DFT results

At the r2SCAN level, Ag3TeS (R-3) shows a field gradient Vzz (Ag) of 6.11 ×10²¹ V/m², a field gradient's asymmetry (Ag) of 0.67, a field gradient Vzz (Te) of 14.7 ×10²¹ V/m², a field gradient's asymmetry (Te) of 0.00, a field gradient Vzz (S) of 19.9 ×10²¹ V/m² and a field gradient's asymmetry (S) of 0.00.
At the r2SCAN+rVV10 level, KHfH2Cl8 (P-1) shows a net spin moment (with spin-orbit coupling) of 1.00 μB per formula unit.
At the HSE06 level, C13H17N3O (Cc) shows a computed least direct gap of 5.79 eV and a computed band gap with spin-orbit coupling of 5.77 eV.
At the r2SCAN+U shifted to the HSE06 gap level, BiNi2FeO6 (R3) shows a refractive index at long wavelengths of 2.40, an electronic permittivity of 5.75, a refractive index at 589 nm of 2.66, a birefringence at long wavelengths of 0.074, a birefringence at 589 nm of 0.085 and an onset of direct absorption at 1 per μm of 2.23 eV.
According to r2SCAN, La14AlBi (P4/mmm) has a log moment slope with log volume of 2.52 and a hydrostatic bulk modulus of 29.8 GPa.
At the r2SCAN level, Zr2FeZn (P4/mmm) shows a site moments (Zr) of -0.45 μB, a site moments (Fe) of 2.06 μB and a site moments (Zn) of -0.04 μB.
At the r2SCAN+rVV10 level, C28H18Cl6Cu2N2O16 (P-1) shows an electrons per atom (filled shells, N 2p) of 3.2, a band centre from the valence band top (filled shells, N 2p) of -7.06 eV, an electrons per atom (filled shells, H 1s) of 0.5, a band centre from the valence band top (filled shells, H 1s) of -7.20 eV, an electrons per atom (filled shells, Cu 3d) of 9.2 and a band centre from the valence band top (filled shells, Cu 3d) of -2.70 eV.
According to r2SCAN, LaCr2C2 (I4/mmm) has a nearest neighbours (Cr–C) of 2.03 Å and a nearest neighbours (La–C) of 2.97 Å.
At the r2SCAN+rVV10 level, Rb3Ho2YS6 (C2/m) shows a mean Bader charge (Rb) of 0.80 e, a mean Bader charge (Ho) of 1.98 e, a mean Bader charge (Y) of 2.04 e and a mean Bader charge (S) of -1.40 e.
At the r2SCAN+rVV10 level, C15H14N2O2 (Pc) shows a volume of 9.2 Å³ per atom.
According to r2SCAN, Zr2RuAg (P4/mmm) has a permittivity at 633 nm (ε1) of -2.4 and a permittivity at 633 nm (ε2) of 17.
According to r2SCAN, Mg2CoAuN (P4/mmm) has an electrons per atom (filled shells, Co 3d) of 7.7, a band centre from the Fermi level (filled shells, Co 3d) of -2.48 eV, an electrons per atom (filled shells, Au 5d) of 9.8, a band centre from the Fermi level (filled shells, Au 5d) of -5.00 eV, an electrons per atom (filled shells, N 2p) of 4.7 and a band centre from the Fermi level (filled shells, N 2p) of -4.95 eV.